First-principles data

Calculations on ordered HgGaS$_{1.5}$Se$_{0.5}$ in #8 with rVV10 (remark: without LO-TO splitting) yield an ω$_{max}$(Γ) of 318 cm⁻¹.
With DFT-r2SCAN, we obtain for Ti4WCu3 in P4/mmm an enthalpy of formation of -0.1 eV per atom.